{"compound": "Fe(IO₃)₃ (iron(III) iodate)", "space_group": "P6₃", "method": "r²SCAN+rVV10", "total magnetic moment per atom [Bohr magnetons per atom]": 0.0}
{"compound": "Cr1 F6 Ni1", "space_group": "Fm3̄m", "method": "DFT-r2SCAN", "total magnetic moment per atom [Bohr magnetons per atom]": 0.5}
{"compound": "C3 Re1 W3", "space_group": "P6₃mc", "method": "r²SCAN+rVV10", "total magnetic moment per atom [Bohr magnetons per atom]": 0.0}
{"compound": "As1 Cd1 K1", "space_group": "P6̄m2", "method": "r²SCAN+rVV10", "total magnetic moment per atom [Bohr magnetons per atom]": 0.0}
{"compound": "Mn1 S2 Sn1", "space_group": "P4/nmm", "method": "DFT-r2SCAN", "total magnetic moment per atom [Bohr magnetons per atom]": 0.0}
{"compound": "Hg", "space_group": "Im-3m", "method": "DFT-r2SCAN", "total magnetic moment per atom [Bohr magnetons per atom]": 0.0}
{"compound": "Ba2 Bi1 Ir1 O6", "space_group": "R3̄", "method": "DFT-r2SCAN", "total magnetic moment per atom [Bohr magnetons per atom]": 0.0}
{"compound": "Au1 C2 Cs1", "space_group": "P4/mmm", "method": "r²SCAN+rVV10", "total magnetic moment per atom [Bohr magnetons per atom]": 0.0}
{"compound": "Cr1 Mo2 S4", "space_group": "C2/m", "method": "r²SCAN+rVV10", "total magnetic moment per atom [Bohr magnetons per atom]": 0.0}
{"compound": "Ir1 K1 O3", "space_group": "Cmcm", "method": "DFT-r2SCAN", "total magnetic moment per atom [Bohr magnetons per atom]": 0.0}
{"compound": "Heusler Co₂MnSi", "space_group": "Fm3̄m", "method": "DFT-PBE", "total magnetic moment per atom [Bohr magnetons per atom]": 1.2, "observed": "saturation moment per atom 1.27 μB (full-Heusler, bulk)"}
{"compound": "AcCdInO4", "space_group": "Pca21", "method": "DFT-r2SCAN", "total magnetic moment per atom [Bohr magnetons per atom]": 0.0}